DFT results

## freestanding polar orthorhombic (Pmn2_1) HfO2 (010) slab with 6 cation layers, indices for (a, b, c) = (3.4, 5.1, 3.8) Å, 2 H2O(ads) per 26 Å² on each side
HSE06 on r²SCAN+rVV10 geometries results
remark: the same calculation in r2SCAN+rVV10 missed its lab check
surface energy (mean of both faces, relative to the crystal and free H2O at 0 K): 0.1 J/m2
binding energy per adsorbed H2O relative to the pristine film (negative for favorable binding): -0.592 eV

## cobalt (Co) (space group P63/mmc), (40-41) surface, non-reconstructed, misoriented from (10-10), terraces capped by a narrowly spaced plane pair, second most energetically favorable edge termination at the PBEsol level, its lowest-coordination site being Co with 6 nearest neighbors
r²SCAN+rVV10 on rescaled PBEsol geometries results
remark: not checked against measurements
surface energy: 2.9 J/m2
measured: Co (phase not stated): mean surface energy 2.282 J/m² (high temperature, printed temperature unit doubtful)